Calculated properties

crystal; symmetry; case; theory; result
SrCaSe4; P4/nbm; -; DFT (r2SCAN); "unit-cell edge length a 6.358 Å; c 7.784 Å; mass per unit volume 4.681 g/cm³; ⟨dNN⟩ 2.652 Å; nearest-neighbor distance averaged over Se atoms 2.402 Å"
WPt2; Cmcm, no. 63; (001) surface, 6.8 Å film; MVS; density of electronic states g(E) within roughly 0.2 eV on either side of the Fermi level 0.579 states/eV per atom
η-Ti3N2; -; oxygen substitutional on nitrogen, 1 in 14; DFT (r2SCAN); density of electronic states g(E) within roughly 0.4 eV on either side of the Fermi level 0.462 states/eV per atom
D019 WCo3; -; gallium substitutional on cobalt, 5.56% Ga; DFT (PBEsol); "cell spin magnetic moment 0.000 Bohr magnetons; highest spin moment of any atom 0.000 Bohr magnetons"